compound  symmetry  functional  result
AgCu2F8  P21/c  r²SCAN shifted to the HSE06 gap  index of refraction at 589 nm along a principal axis tilted 13° from a 1.76; refractive index n along [010] at λ = 589 nm 2.26; refractive index at 50° from [001] at a wavelength of 589 nm 2.46
C8H18Cl3FeN2O6  C2  r²SCAN+U+rVV10 shifted to the HSE06 gap  refractive index at 31° from [001] at a wavelength of 589 nm 1.62; index of refraction at 589 nm along a principal axis tilted 50° from a 1.73; refractive index n along [010] at λ = 589 nm 1.78